Calculated properties

* AcIrF7 (P21): r2SCAN meta-GGA 6d-projected electron count per Ac site in the occupied bands 0.8, occupied Ac 6d band centre relative to the VBM -4.66 eV, 5f-projected electron count per Ac site in the occupied bands 0.4, occupied Ac 5f band centre relative to the VBM -4.10 eV, 5d-projected electron count per Ir site in the occupied bands 6.4, occupied Ir 5d band centre relative to the VBM -3.18 eV
* Ni8RuPt2 (P-1): r2SCAN meta-GGA 3d-projected electron count per Ni site in the occupied bands 8.8, mean energy of the filled nickel 3d states measured from the Fermi level -2.21 eV, 4d-projected electron count per Ru site in the occupied bands 7.4, mean energy of the filled ruthenium 4d states measured from the Fermi level -2.96 eV, 5d-projected electron count per Pt site in the occupied bands 9.0, mean energy of the filled platinum 5d states measured from the Fermi level -4.13 eV
* BaRh2In2 (C2/m): r2SCAN meta-GGA 5p-projected electron count per Ba site in the occupied bands 5.9, mean energy of the filled barium 5p states measured from the Fermi level -13.54 eV, 4d-projected electron count per Rh site in the occupied bands 8.5, mean energy of the filled rhodium 4d states measured from the Fermi level -2.13 eV, 5s-projected electron count per In site in the occupied bands 1.3, mean energy of the filled indium 5s states measured from the Fermi level -5.67 eV
* ErCo2Ge2 (I4/mmm): r2SCAN meta-GGA 4p-projected electron count per Ge site in the occupied bands 3.1, mean energy of the filled germanium 4p states measured from the Fermi level -3.70 eV
* LaFeRu (Imma): r2SCAN meta-GGA 5d-projected electron count per La site in the occupied bands 2.5, mean energy of the filled lanthanum 5d states measured from the Fermi level -2.25 eV, 4f-projected electron count per La site in the occupied bands 0.2, mean energy of the filled lanthanum 4f states measured from the Fermi level -1.51 eV, 3d-projected electron count per Fe site in the occupied bands 6.5, mean energy of the filled iron 3d states measured from the Fermi level -2.89 eV
* Hf5Ru4Ag (P4/mmm): r2SCAN meta-GGA 5d-projected electron count per Hf site in the occupied bands 2.9, mean energy of the filled hafnium 5d states measured from the Fermi level -2.91 eV, 4d-projected electron count per Ru site in the occupied bands 7.4, mean energy of the filled ruthenium 4d states measured from the Fermi level -2.91 eV, 4d-projected electron count per Ag site in the occupied bands 9.7, mean energy of the filled silver 4d states measured from the Fermi level -5.55 eV
* Mg2Co3 (C2/m): r2SCAN meta-GGA 3d-projected electron count per Co site in the occupied bands 7.9, mean energy of the filled cobalt 3d states measured from the Fermi level -2.61 eV
* ScNi2Zn3 (P6/mmm): r2SCAN meta-GGA 3d-projected electron count per Sc site in the occupied bands 2.0, mean energy of the filled scandium 3d states measured from the Fermi level -1.87 eV, 3d-projected electron count per Ni site in the occupied bands 9.0, mean energy of the filled nickel 3d states measured from the Fermi level -1.77 eV, 3d-projected electron count per Zn site in the occupied bands 10, mean energy of the filled zinc 3d states measured from the Fermi level -7.56 eV
* Ca3Ni2P3 (Cmcm): r2SCAN meta-GGA 3d-projected electron count per Ni site in the occupied bands 8.9, mean energy of the filled nickel 3d states measured from the Fermi level -2.07 eV, 3p-projected electron count per P site in the occupied bands 4.4, mean energy of the filled phosphorus 3p states measured from the Fermi level -3.24 eV
* CaAgBiS3 (P21/m): r2SCAN meta-GGA 4d-projected electron count per Ag site in the occupied bands 9.8, occupied Ag 4d band centre relative to the VBM -3.80 eV, 6s-projected electron count per Bi site in the occupied bands 2.0, occupied Bi 6s band centre relative to the VBM -10.40 eV, 6p-projected electron count per Bi site in the occupied bands 2.2, 3p-projected electron count per S site in the occupied bands 5.0
* FeCr2O4 (I41/amd): r2SCAN+U 3d-projected electron count per Fe site in the occupied bands 6.2, occupied Fe 3d band centre relative to the VBM -3.60 eV, 3d-projected electron count per Cr site in the occupied bands 4.1, occupied Cr 3d band centre relative to the VBM -2.98 eV, 2p-projected electron count per O site in the occupied bands 5.1, occupied O 2p band centre relative to the VBM -4.61 eV
* V2CrPd8 (C2/m): r2SCAN meta-GGA 3d-projected electron count per V site in the occupied bands 3.7, mean energy of the filled vanadium 3d states measured from the Fermi level -2.03 eV, 3d-projected electron count per Cr site in the occupied bands 4.8, mean energy of the filled chromium 3d states measured from the Fermi level -1.63 eV, 4d-projected electron count per Pd site in the occupied bands 9.3, mean energy of the filled palladium 4d states measured from the Fermi level -3.10 eV
* CsHICl (Pm): r2SCAN+rVV10 5p-projected electron count per Cs site in the occupied bands 6.0, occupied Cs 5p band centre relative to the VBM -7.21 eV, 1s-projected electron count per H site in the occupied bands 0.6, occupied H 1s band centre relative to the VBM -5.91 eV, 5p-projected electron count per I site in the occupied bands 5.6, occupied I 5p band centre relative to the VBM -0.46 eV
* YScIn2Te4 (P2/m): r2SCAN+rVV10 5s-projected electron count per Te site in the occupied bands 1.7, mean energy of the filled tellurium 5s states measured from the Fermi level -11.96 eV, 5p-projected electron count per Te site in the occupied bands 4.6, mean energy of the filled tellurium 5p states measured from the Fermi level -3.51 eV
* Ni3Pt2Ga2 (C2/m): r2SCAN meta-GGA 4p-projected electron count per Ga site in the occupied bands 2.3, mean energy of the filled gallium 4p states measured from the Fermi level -4.70 eV
* Gd6Al2GeS14 (P3): r2SCAN meta-GGA 4p-projected electron count per Ge site in the occupied bands 2.2, 3p-projected electron count per S site in the occupied bands 4.7, occupied S 3p band centre relative to the VBM -2.12 eV
* Y2ScZrO (P4/mmm): r2SCAN meta-GGA 2p-projected electron count per O site in the occupied bands 4.9, mean energy of the filled oxygen 2p states measured from the Fermi level -6.13 eV
* Ta3Ir (Pm-3n): r2SCAN meta-GGA 5d-projected electron count per Ta site in the occupied bands 4.0, mean energy of the filled tantalum 5d states measured from the Fermi level -2.65 eV, 5d-projected electron count per Ir site in the occupied bands 7.8, mean energy of the filled iridium 5d states measured from the Fermi level -3.76 eV
* Sn2GeS4 (P21/c): r2SCAN+rVV10 3p-projected electron count per S site in the occupied bands 4.6, occupied S 3p band centre relative to the VBM -2.59 eV
* SnVSe2 (P-6m2): r2SCAN meta-GGA 5s-projected electron count per Sn site in the occupied bands 1.7, mean energy of the filled tin 5s states measured from the Fermi level -6.57 eV, 5p-projected electron count per Sn site in the occupied bands 2.1, 3d-projected electron count per V site in the occupied bands 3.9, mean energy of the filled vanadium 3d states measured from the Fermi level -2.11 eV, 4p-projected electron count per Se site in the occupied bands 4.5
* Fe4Rh (I4/m): r2SCAN meta-GGA 3d-projected electron count per Fe site in the occupied bands 6.7, mean energy of the filled iron 3d states measured from the Fermi level -2.61 eV, 4d-projected electron count per Rh site in the occupied bands 8.4, mean energy of the filled rhodium 4d states measured from the Fermi level -3.03 eV
* CrUOSe2 (C2/m): r2SCAN meta-GGA 2p-projected electron count per O site in the occupied bands 4.7, mean energy of the filled oxygen 2p states measured from the Fermi level -5.56 eV, 4p-projected electron count per Se site in the occupied bands 4.5, mean energy of the filled selenium 4p states measured from the Fermi level -3.80 eV
* Au2ZnGa2 (P-3m1): r2SCAN meta-GGA 5d-projected electron count per Au site in the occupied bands 9.6, mean energy of the filled gold 5d states measured from the Fermi level -5.84 eV, 3d-projected electron count per Zn site in the occupied bands 10, mean energy of the filled zinc 3d states measured from the Fermi level -8.12 eV, 4s-projected electron count per Ga site in the occupied bands 1.3, mean energy of the filled gallium 4s states measured from the Fermi level -6.90 eV
* Co2PdP (Cmcm): r2SCAN meta-GGA 3d-projected electron count per Co site in the occupied bands 7.9, mean energy of the filled cobalt 3d states measured from the Fermi level -2.24 eV, 4d-projected electron count per Pd site in the occupied bands 9.2, mean energy of the filled palladium 4d states measured from the Fermi level -3.53 eV, 3p-projected electron count per P site in the occupied bands 3.7, mean energy of the filled phosphorus 3p states measured from the Fermi level -5.89 eV